Calculated properties

Compound  Theory  Remark  Thermochemical threshold energy at 0 K [eV]
the gas-phase dissociative electron attachment e⁻ + SiBrI2 → SiI2⁻ + Br  ωB97M-V//ωB97X-D3(BJ)  not checked against measurements  0.41
gas-phase electron-impact dissociative ionization e + HfF₂(OH)₂ → HfF(OH)₂⁺ + F + 2e  B2GP-PLYP-D3(BJ)//ωB97X-D3(BJ)  not checked against measurements  13.84
dissociative electron attachment to gas-phase SiF₂(NH₂)₂ producing SiF₂(NH₂)⁻ and NH₂  CCSD(T)//ωB97X-D3(BJ)  not checked against measurements  3.35
gas-phase dissociative ionization e⁻ + SiCl2(NMe2) → SiCl2⁺ + NMe2 + 2 e⁻  r2SCAN-D4//ωB97X-D3(BJ)  not checked against measurements  11.66
gas-phase electron-impact dissociative ionization e + BF(OH₂) → B(OH₂)⁺ + F + 2e  PBE0-D3(BJ)//ωB97X-D3(BJ)  not checked against measurements; the neutral has a lower form  13.80
production of SH⁻ plus In(SH) by dissociative attachment of a free electron to vapor-phase In(SH)₂  r2SCAN-D4//ωB97X-D3(BJ)  not checked against measurements  -0.67
loss of a neutral Sn atom on electron ionization of gaseous Sn(SH) to leave SH⁺ and 2 free electrons  PBE0-D3(BJ)//ωB97X-D3(BJ)  not checked against measurements; an atom's spin-orbit lowering may be too small  13.37
gas-phase ion-pair dissociation e⁻ + HCS → CH⁺ + S⁻ + e⁻  ωB97M-V//ωB97X-D3(BJ)  not checked against measurements  14.57
the gas-phase dissociative ionization e⁻ + W(NH2)3 → W(NH2)2 + NH2⁺ + 2 e⁻  CCSD(T)//ωB97X-D3(BJ)  not checked against measurements; a ground state's spin is unsure  15.21
gas-phase ion-pair formation e⁻ + MoCpCl(CO) → MoCl(CO)⁺ + Cp⁻ + e⁻  r2SCAN-D4//ωB97X-D3(BJ)  not checked against measurements  10.16
gas-phase electron-impact dissociative ionization e + CrOBr → CrBr⁺ + O + 2e  r2SCAN-D4//ωB97X-D3(BJ)  not checked against measurements; an electronic state is unsure  13.45
dissociative ionization of gaseous NbI₄ into NbI₃ + I⁺ + 2 e⁻ by electron impact  r2SCAN-D4//ωB97X-D3(BJ)  not checked against measurements; includes a large, rough spin-orbit shift  13.28
gas-phase reaction e + RuH(CO)₄ → CO⁺ + RuH(CO)₃ + 2e  ωB97M-V//ωB97X-D3(BJ)  not checked against measurements  15.47
SeH⁻ + F dissociation channel of electron attachment to an isolated SeHF molecule  CCSD(T)//ωB97X-D3(BJ)  not checked against measurements  1.15
gas-phase dissociative ionization e⁻ + AlCl2(NEt2) → AlCl2⁺ + NEt2 + 2 e⁻  r2SCAN-D4//ωB97X-D3(BJ)  not checked against measurements  11.60
gas-phase fragmentation of SiH₂(OSiH₃) into separated SiH₃O⁺ (isomerized) and SiH₂⁻ ions by inelastic electron scattering  PBE0-D3(BJ)//ωB97X-D3(BJ)  not checked against measurements  9.54